Calculated properties

When Li2CsBr3 (Immm) is calculated with r²SCAN+rVV10, the absolute value of eQV_zz/h at the lithium nucleus is 0.033 MHz and the Li NQR frequency ν_NQR (highest line) is 0.018 MHz.
We ran r2SCAN on AlTaY (P4/nmm) and found that its lightness (L*) is 76, its CIELAB a* (+ red, − green) is -1, its color parameter b* is 7 and its C*ab is 7.